{"formula": "bare θ-TaN(0001), ending in Ta", "case": "surface Ta atom (bonded to 3 N, and to 2 C and Mo of the adsorbate; level with the adsorbate-free surface's top heavy atom) beside reacted Mo(CO)6 (split into C5MoO5 (on Ta) and CO (on Ta)), coverage 1.12 per nm²", "xc": "r2SCAN ΔSCF on r2SCAN+rVV10 geometries", "remark": "its lab check passed, but had no case like this; the surface is metastable, as it has a lower form; other products may be lower", "Ta 4f7/2 relative binding energy (substrate line set to zero) [eV]": -0.33, "Ta 4f7/2 CLS in the initial-state approximation, relative to the substrate peak [eV]": -0.14, "relaxation contribution to the Ta 4f7/2 chemical shift with respect to the substrate peak [eV]": -0.19}